According to rev-vdW-DF2, the reaction Ru(Me-amd)* + O* → Ru* + CH3NC(CH3)(O)NCH3* on Ru(10-15) (Me-amd: N,N'-dimethylacetamidinate) (remark: the saddle has no imaginary mode on a rigid slab; the saddle is only one stage's, and another may be higher; the barrier may be too low, as DFT didn't follow the whole path; DFT didn't follow the whole path) has a stretched Ru-N bond length in the TS geometry (bond breaking) of 3.05 angstrom, a length of the forming C-O bond in the transition state of 1.41 angstrom, a q<sub>Bader</sub>(ads) at the TS of -0.96 e and a zero-point energy contribution to the forward activation barrier of -0.04 eV.